Computed values

r2SCAN+rVV10 run on amorphous SiCN:H with a hydrogen content of 39 at.% (simulation cell Si36N22C28H54), reaction Si-H + H2 → Si-H + H2 of one molecule with one Si-H bond, at one 1.49 Å bond picked for a low transition state, with the attacked Si bonded to 1 H, 2 N and 1 C, and the leaving H to 1 Si, with the molecule beside it, before it reacts (remark: the glass is a bond-switching model) finished: q_Bader(attacked Si) = 2.89 e, AIM charge on the departing hydrogen atom = -0.69 e, Bader charge on the attacking H atom of the molecule = -0.01 e, Bader charge on the transferred H atom = 0.00 e
rev-vdW-DF2 run on SiCl2SiCl3 adsorbed on Si-terminated CoSi2(111) precovered with 2.0 Co(Cp) per nm², 1.49 nm² cell finished: total net Bader charge summed over the adsorbate atoms = -0.45 e, change in surface work function after adsorption = 0.87 eV, upper end of the adsorbate's harmonic vibrational spectrum = 533 1/cm
HISS run on chlorine substituting for oxygen in amorphous gallium zinc oxide with Ga:Zn = 1:5, at an O site originally bonded to Ga at 1.80 Å, Ga at 1.82 Å, Zn at 1.96 Å, Fermi level at the conduction band minimum, against ½Cl2 and ½O2 (remark: a learned potential made the glass; not checked against measurements; one site in one model; the ion has left its site, so it's more like an interstitial near a neutral vacancy; includes a lasting rearrangement of the glass) finished: E_f (q = -1) = 2.80 eV
RPBE on PBEsol geometries run on Mo in Im-3m, Pt on Mo's site at the 1/2⟨111⟩ 71° mixed dislocation, Burgers vector 1/2⟨111⟩, line along ⟨111⟩, glide plane (110), one defect per 8.1 Å of line (remark: the same calculation in r2SCAN missed its lab check in other metals) finished: dislocation binding energy Eb (Eb > 0 means attraction) = 0.86 eV
harmonic transition-state theory on optB88-vdW//rev-vdW-DF2 run on SiBrI_ads → SiI_ads + Br_ads on silicon-terminated tetragonal MoSi2(112) (remark: the same calculation in rev-vdW-DF2 missed its lab check on barriers) finished: log10 of the forward rate constant in s⁻¹ at 200 °C = 10.4, log10 of the forward rate constant in s⁻¹ at 300 °C = 10.8, log10 of the forward rate constant in s⁻¹ at 400 °C = 11.0
r2SCAN+rVV10 run on hydroxylated (-111) surface of monoclinic HfO2 with 2.3 terminal OH/nm² and 2.3 bridging OH/nm², band of the Hf-O stretch of OH bonded to Hf (mixed with the torsion of OH bonded to Hf; 3 modes per cell), 1.3 nm² cell (remark: such values missed their lab check in r2SCAN+rVV10) finished: harmonic wavenumber of the lowest mode in the band = 535 1/cm, harmonic frequency ω of the band's highest-frequency mode = 542 1/cm
r2SCAN with semicore states run on a-In–Ga–Zn–O with cation ratio In:Ga:Zn = 2:2:1, O atom (bonded to 3 In at 2.00 to 2.10 Å), defect-free, quenched sample 1 (remark: such values missed their lab check; a learned potential made the glass) finished: ¹⁷O quadrupole coupling constant (C_Q) = 4.46 MHz
HSE06-D3(BJ)//r2SCAN+rVV10 run on otherwise clean GaN(10-10) under +3.0% in-plane strain, reaction CH3* + H* → CH4(g) (recombinative desorption) at two bonded surface atoms (Ga-CH3 and N-H), 1.40 nm² cell (remark: not checked against measurements) finished: reaction energy to the separated products = 1.68 eV, reaction energy, final state = products on the surface before desorption = 1.41 eV, energy cost of desorbing the gaseous product from the surface = 0.28 eV
LAK on r2SCAN geometries run on InGaZnO4 with an amorphous structure, Zn atom (bonded to 4 O; 3.87 Å from the defect) at an O vacancy holding two H (charge 0; as two H on metals; the missing O was bonded to 3 In and 1 Zn; nearest metals In at 1.8 Å, Zn at 2.0 Å, In at 2.2 Å, In at 2.6 Å and Ga at 3.5 Å) (remark: such values missed their lab check; a learned potential made the glass; includes a lasting rearrangement of the glass) finished: nuclear quadrupole coupling constant C_Q of ⁶⁷Zn = 27.1 MHz
r2SCAN-D4/SMD//B3LYP-D4 run on water attack facilitated by H3PO4(aq) on the SiN_x model cluster Si(NHSiH3)2(NH2)-NH2 with rupture of the Si–N bond, 3 further explicit waters, etchant at 1 mol/L, associative path (remark: this method missed its lab check; the change with temperature is unreliable; ωB97M-V's Si-N barriers are far below those from measured etch rates) finished: log10 of the per-bond transition state theory rate in s⁻¹ at 80 °C in 1 M etchant = 3.0, log10 of the per-bond transition state theory rate in s⁻¹ at 160 °C in 1 M etchant = 5.0
transition-state theory on rev-vdW-DF2//r2SCAN+rVV10 run on amorphous SiO2 with 4.1 OH per nm², reaction O-[C4H12NSi]* + Hf(OtBu)4 → O-Hf(OtBu)3* + [C4H12NSi]OtBu (Hf(OtBu)4 = tetrakis(tert-butoxo)hafnium) at a full inhibitor layer of bis(dimethylamino)dimethylsilane (bound by SiMe2(NMe2)2 + H* → SiC4H12N* + C2H7N; 2.1 per nm²), 1.45 nm² cell, gas at 10 Pa (remark: not checked against measurements; crowded by its periodic images; one patch of a glass that a learned potential made; the slab has a lower form; with estimated vibrations) finished: log10 of the forward rate constant from the adsorbed state (s⁻¹) at 250 °C = -20.3
HSE06 run on cubic diamond (carbon), B_i, in its lowest form at each charge (remark: a doubtful state) finished: Fermi level above EV at which the stable charge state changes between +1 and 0, for a hydrostatic volume change of -1.5% = 1.243 eV, Fermi level above EV at which the stable charge state changes between +1 and 0, for a hydrostatic volume change of +1.5% = 1.203 eV, charge transition level ε(+1/0) relative to the VBM at -2% biaxial strain in the (001) plane, most favorable defect orientation = 1.100 eV, charge transition level ε(+1/0) relative to the VBM at +2% biaxial strain in the (001) plane, most favorable defect orientation = 0.844 eV, ε(+1/0) − E_VBM for the lowest-energy orientation under [110] uniaxial stress at -1% strain = 1.210 eV, ε(+1/0) − E_VBM for the lowest-energy orientation under [110] uniaxial stress at +1% strain = 1.017 eV
HISS run on silicon substituting for zinc together with added hydrogen near the amorphous Al2O3/amorphous InGaZn4O7 interface, 2.6 Å into the amorphous InGaZn4O7 from interface 1 (remark: one site in one model; includes a wider rearrangement of the stack; not checked against measurements) finished: reaction energy of passivation with H2 as the atomic reservoir, EF at midgap of amorphous InGaZn4O7 (negative if exothermic) = -1.17 eV
binary-encounter-Bethe (BEB) theory on Hartree-Fock orbitals with an ωB97M-V threshold run on gaseous SiMe(vinyl), name: methyl(vinyl)silicon (remark: not checked against measurements) finished: σ_ion (total, electron impact, 70 eV) = 11.6 Å², σ_ion (total, electron impact, 100 eV) = 11.0 Å², σ_ion (total, electron impact, 200 eV) = 8.38 Å², σ_ion (total, electron impact, 500 eV) = 4.76 Å², σ_ion (total, electron impact, 1000 eV) = 2.85 Å²
rev-vdW-DF2 run on bilayer of MoSSe (S-Mo-Se from the bottom) sliding from AbA BaB to AbA CbC stacking, sites lettered from the bottom, anions in capitals (remark: not checked against measurements; sensitive to the choice of valence shells) finished: interlayer E_bind for AbA BaB stacking = 22.91 meV/Å², barrier height ΔE for sliding out of the AbA BaB registry = 25.01 meV per unit cell, E_barrier/area for interlayer sliding from AbA BaB = 2.772 meV/Å², sliding barrier ΔE from the AbA CbC state = 5.40 meV per unit cell, peak interlayer shear stress on sliding from AbA BaB stacking = 605 MPa
HISS run on substitutional nitrogen defect (N_O) near the interface of bixbyite In2O3(001) capped with amorphous Al2O3, 7.2 Å into the bixbyite In2O3 from interface 1 (remark: one site in one model; includes a wider rearrangement of the stack; the same calculation in HSE06 missed its lab check) finished: position of the +3/+2 defect level above the bixbyite In2O3 valence band maximum = 1.59 eV